{"formula": "OH-terminated amorphous Al2O3 (7.2 OH nm⁻²)", "case": "reaction CH3O3S* + H2 → MeSO3H + H* at a full inhibitor layer of methanesulfonic acid (bound by MeSO3H + OH* → CH3SO3* + H2O; 3.6 per nm²), 1.11 nm² slab cell, gas phase at 10 Pa", "xc": "transition-state theory on optB88-vdW//r²SCAN+rVV10", "remark": "r2SCAN+rVV10 missed its lab check on layers' densities and losses; one patch of a glass that a learned potential made; the reference surface relaxed to a lower form; the slab has a lower form", "Arrhenius activation energy of desorption of the gaseous product (250 °C) [eV]": 1.21, "log10 of the rate constant of desorption of the gaseous product in s⁻¹ (250 °C)": 6.3}
{"formula": "OH-terminated amorphous SiO2 (4.1 OH nm⁻²)", "case": "reaction O-H* + Ru(EtCp)2 → O-Ru(EtCp)* + EtCpH (Ru(EtCp)2 = bis(ethylcyclopentadienyl)ruthenium) at a full inhibitor layer of butyltrihydroxysilane (bound by Si(nBu)(OH)3 + H* → SiC4H11O2* + H2O; 2.8 per nm²), less one molecule per cell,, 1.45 nm² slab cell, gas phase at 10 Pa", "xc": "transition-state theory on optB88-vdW//r²SCAN+rVV10", "remark": "not checked against measurements; one patch of a glass that a learned potential made; the separated products may be too high; the slab has a lower form; with estimated vibrations", "Arrhenius activation energy of desorption of the gaseous product (250 °C) [eV]": 1.21, "log10 of the rate constant of desorption of the gaseous product in s⁻¹ (250 °C)": 6.0}
{"formula": "amorphous Si3N4 film surface with NH2 and NH site densities of 4.3 and 4.3 nm⁻², respectively", "case": "reaction N-H* + Ru(EtCp)2 → N-Ru(EtCp)* + EtCpH (Ru(EtCp)2 = bis(ethylcyclopentadienyl)ruthenium) at a full inhibitor layer of methanesulfonic acid (bound by MeSO3H + NH2* → CH3SO3* + NH3; 3.4 per nm²), less one molecule per cell,, 1.16 nm² slab cell, gas phase at 10 Pa", "xc": "transition-state theory on HSE06-D3(BJ)//r²SCAN+rVV10", "remark": "not checked against measurements; its edge-sharing tetrahedra may be unusually reactive; one patch of a glass that a learned potential made; the separated products may be too high; the slab has a lower form; with estimated vibrations", "Arrhenius activation energy of desorption of the gaseous product (250 °C) [eV]": 0.95, "log10 of the rate constant of desorption of the gaseous product in s⁻¹ (250 °C)": 9.2}
{"formula": "OH-terminated amorphous Ta2O5 (4.7 OH nm⁻²)", "case": "reaction O-H* + HfCl4 → O-HfCl3* + HCl at a full inhibitor layer of butanethiol (bound by BuSH + OH* → C4H9S* + H2O; 3.1 per nm²), less one molecule per cell,, 1.27 nm² slab cell, gas phase at 10 Pa", "xc": "transition-state theory on HSE06-D3(BJ)//r²SCAN+rVV10", "remark": "not checked against measurements; one patch of a glass that a learned potential made; the separated products may be too high; the slab has a lower form; with estimated vibrations", "Arrhenius activation energy of desorption of the gaseous product (250 °C) [eV]": 0.26, "log10 of the rate constant of desorption of the gaseous product in s⁻¹ (250 °C)": 12.9}
{"formula": "OH-terminated amorphous HfO2 (6.7 OH nm⁻²)", "case": "reaction O-H* + SiMe3(NMe2) → O-SiMe3* + HNMe2 (SiMe3(NMe2) = (dimethylamino)trimethylsilane), 1.19 nm² slab cell, gas phase at 10 Pa", "xc": "transition-state theory on rev-vdW-DF2//r²SCAN+rVV10", "remark": "not checked against measurements; one patch of a glass that a learned potential made; other bonds change too", "Arrhenius activation energy of desorption of the gaseous product (250 °C) [eV]": 0.46, "log10 of the rate constant of desorption of the gaseous product in s⁻¹ (250 °C)": 12.3}